Calculated properties

formula  space group  method  bulk modulus [GPa]
ScGa$_{2}$N$_{3}$ (scandium gallium nitride)  Imm2  DFT-PBEsol  170
Ti$_{2}$TaC$_{2}$Si  P3m1  MACE-MPA-0 (machine-learned potential)  212